Simulation summary

DFT-r2SCAN gives Au4HfZn3 (No. 123) an interband ε2 (0.5 eV) of 104, an interband ε2 (0.75 eV) of 48, an interband ε2 (1 eV) of 33, an interband ε2 (1.25 eV) of 18, an interband ε2 (1.5 eV) of 14 and an interband ε2 (2 eV) of 14.
DFT-r2SCAN predicts that Y3Rh2Ga9 (Immm) has an interband ε2 (0.5 eV) of 30, an interband ε2 (0.75 eV) of 21, an interband ε2 (1 eV) of 30, an interband ε2 (1.25 eV) of 26, an interband ε2 (1.5 eV) of 34 and an interband ε2 (2 eV) of 28.
r²SCAN+rVV10 predicts that SbSe3Te4Y8 (No. 166) has an interband ε2 (0.5 eV) of 44, an interband ε2 (0.75 eV) of 15, an interband ε2 (1 eV) of 11, an interband ε2 (1.25 eV) of 17, an interband ε2 (1.5 eV) of 11 and an interband ε2 (2 eV) of 5.6.
DFT-r2SCAN gives AuCu5Sc6 (No. 65) an interband ε2 (3 eV) of 7.9 and an interband ε2 (5 eV) of 9.1.
DFT-r2SCAN predicts that YNiSiC (P4/nmm) has an interband ε2 (0.5 eV) of 6.5, an interband ε2 (0.75 eV) of 8.6, an interband ε2 (1 eV) of 21, an interband ε2 (1.25 eV) of 29, an interband ε2 (1.5 eV) of 18 and an interband ε2 (2 eV) of 11.
DFT-r2SCAN predicts that IrRu2W (No. 40) has an interband ε2 (0.5 eV) of 102, an interband ε2 (0.75 eV) of 53, an interband ε2 (1 eV) of 35, an interband ε2 (1.25 eV) of 35, an interband ε2 (1.5 eV) of 38 and an interband ε2 (2 eV) of 40.
DFT-r2SCAN gives AuMg6Pd5 (No. 65) an interband ε2 (3 eV) of 7.5 and an interband ε2 (5 eV) of 3.2.
DFT-r2SCAN predicts that Ba3InRh3 (No. 63) has an interband ε2 (3 eV) of 13 and an interband ε2 (5 eV) of 3.4.
DFT-r2SCAN predicts that Ca3Pd2Sn7 (Cmmm) has an interband ε2 (0.5 eV) of 74, an interband ε2 (0.75 eV) of 42, an interband ε2 (1 eV) of 29, an interband ε2 (1.25 eV) of 28, an interband ε2 (1.5 eV) of 23 and an interband ε2 (2 eV) of 15.
DFT-r2SCAN predicts that La2PtRhZn4 (No. 38) has an interband ε2 (0.5 eV) of 49, an interband ε2 (0.75 eV) of 34, an interband ε2 (1 eV) of 27, an interband ε2 (1.25 eV) of 24, an interband ε2 (1.5 eV) of 21 and an interband ε2 (2 eV) of 17.
DFT-r2SCAN predicts that AlMgPt2Sr2 (No. 72) has an interband ε2 (3 eV) of 6.7 and an interband ε2 (5 eV) of 3.7.
DFT-r2SCAN predicts that Ag5AlGa (No. 63) has an interband ε2 (3 eV) of 9.3 and an interband ε2 (5 eV) of 3.5.
DFT-r2SCAN predicts that AlHf3N2 (No. 194) has an interband ε2 (0.5 eV) of 39, an interband ε2 (0.75 eV) of 40, an interband ε2 (1 eV) of 23, an interband ε2 (1.25 eV) of 22, an interband ε2 (1.5 eV) of 31 and an interband ε2 (2 eV) of 35.
DFT-r2SCAN gives Zr9Mo4Ni (P63/mmc) an interband ε2 (3 eV) of 20 and an interband ε2 (5 eV) of 10.
DFT-r2SCAN predicts that Y2ZrRu (Imm2) has an interband ε2 (3 eV) of 14 and an interband ε2 (5 eV) of 8.5.
DFT-r2SCAN gives HfS (P63/mmc) an interband ε2 (0.5 eV) of 39, an interband ε2 (0.75 eV) of 36, an interband ε2 (1 eV) of 32, an interband ε2 (1.25 eV) of 27, an interband ε2 (1.5 eV) of 23 and an interband ε2 (2 eV) of 19.
DFT-r2SCAN gives AgCa2Pd4Sb3 (No. 115) an interband ε2 (3 eV) of 8.2 and an interband ε2 (5 eV) of 6.1.
DFT-r2SCAN gives NiSn3Sr (No. 65) an interband ε2 (3 eV) of 13 and an interband ε2 (5 eV) of 6.4.
DFT-r2SCAN predicts that As4Ca3Pd4 (No. 47) has an interband ε2 (3 eV) of 8.7 and an interband ε2 (5 eV) of 6.0.
DFT-r2SCAN predicts that Sc3Au2Al4 (C2/m) has an interband ε2 (3 eV) of 12 and an interband ε2 (5 eV) of 10.
DFT-r2SCAN gives Al5CaPdRh (No. 44) an interband ε2 (3 eV) of 11 and an interband ε2 (5 eV) of 5.9.
DFT-r2SCAN predicts that Be6Cu6Ti (No. 71) has an interband ε2 (0.5 eV) of 102, an interband ε2 (0.75 eV) of 62, an interband ε2 (1 eV) of 46, an interband ε2 (1.25 eV) of 37, an interband ε2 (1.5 eV) of 30 and an interband ε2 (2 eV) of 18.
DFT-r2SCAN gives BaGa4IrRh2 (No. 166) an interband ε2 (0.5 eV) of 22, an interband ε2 (0.75 eV) of 39, an interband ε2 (1 eV) of 34, an interband ε2 (1.25 eV) of 19, an interband ε2 (1.5 eV) of 14 and an interband ε2 (2 eV) of 15.
DFT-r2SCAN gives Hf4CoCu (P4/mmm) an interband ε2 (3 eV) of 17 and an interband ε2 (5 eV) of 8.5.
DFT-r2SCAN gives AcAl2 (No. 191) an interband ε2 (0.5 eV) of 7.1, an interband ε2 (0.75 eV) of 12, an interband ε2 (1 eV) of 14, an interband ε2 (1.25 eV) of 19, an interband ε2 (1.5 eV) of 24 and an interband ε2 (2 eV) of 15.
DFT-r2SCAN gives ErNi4P2 (No. 136) an interband ε2 (0.5 eV) of 110, an interband ε2 (0.75 eV) of 52, an interband ε2 (1 eV) of 31, an interband ε2 (1.25 eV) of 24, an interband ε2 (1.5 eV) of 19 and an interband ε2 (2 eV) of 13.
DFT-r2SCAN gives FeGa2Rh4Zn (No. 123) an interband ε2 (0.5 eV) of 20, an interband ε2 (0.75 eV) of 24, an interband ε2 (1 eV) of 19, an interband ε2 (1.25 eV) of 23, an interband ε2 (1.5 eV) of 24 and an interband ε2 (2 eV) of 26.
DFT-r2SCAN predicts that RuRh2Pt (I-4m2) has an interband ε2 (0.5 eV) of 276, an interband ε2 (0.75 eV) of 114, an interband ε2 (1 eV) of 68, an interband ε2 (1.25 eV) of 55, an interband ε2 (1.5 eV) of 47 and an interband ε2 (2 eV) of 33.
DFT-r2SCAN predicts that GdIrK2O6 (No. 225) has an interband ε2 (3 eV) of 1.6 and an interband ε2 (5 eV) of 0.10.
DFT-r2SCAN predicts that CaMnN3 (No. 63) has an interband ε2 (0.5 eV) of 26, an interband ε2 (0.75 eV) of 28, an interband ε2 (1 eV) of 9.4, an interband ε2 (1.25 eV) of 16, an interband ε2 (1.5 eV) of 13 and an interband ε2 (2 eV) of 15.
r²SCAN+rVV10 predicts that 1T-TaSe2 (P-3m1) has an interband ε2 (3 eV) of 3.3 and an interband ε2 (5 eV) of 10.
r²SCAN+rVV10 gives Sc4SeTe5 (No. 12) an interband ε2 (0.5 eV) of 1.4, an interband ε2 (0.75 eV) of 0.53, an interband ε2 (1 eV) of 0.53, an interband ε2 (1.25 eV) of 2.4, an interband ε2 (1.5 eV) of 9.2 and an interband ε2 (2 eV) of 15.